First-principles data

crystal; system; theory; remark; ΔE_B(Ta 4f) relative to Ta_Hf (q = +1) [eV]
m-hafnium oxide; N-Ta pair (N_O–Ta_Hf), charge 0, on the O site with 4 Hf at 2.14 to 2.25 Å, atom: Ta with 1 N at 1.97 Å and 6 O at 1.98 to 2.23 Å, part of the defect; HSE06 ΔSCF on r2SCAN geometries; "such values missed their lab check, which had only other elements; the frozen core may make Ta's shifts 10 to 20% too large"; -0.94